Computed values

polar orthorhombic ZrO2 (space group Pca2_1) with 6.25% of the cations replaced by La and 6.25% by Nb, in-plane cell vectors of the polar phase's (001) plane scaled by -2% biaxial strain, own orientation of lowest energy, one special quasi-random Zr28La2Nb2O64 cell by r2SCAN+rVV10 -> average QTAIM atomic charge of La 2.15 e, average QTAIM atomic charge of Zr 2.69 e, average QTAIM atomic charge of Nb 2.87 e, average QTAIM atomic charge of O -1.33 e